Simulation summary

AlN (aluminium nitride), vanadium at the Al position, charge +1, spin 1/2, about Cs symmetry, nucleus: Al with 4 N at 1.88 to 1.93 Å, 3.13 Å from the atom with the most spin, mean of 2 alike; DD-PBE0 on HSE06 geometries (remark: sensitive to the k-mesh; the isotropic part lacks core polarization); a_iso(²⁷Al) 9.85 MHz; b(²⁷Al) = (A∥ − A_iso)/2 1.18 MHz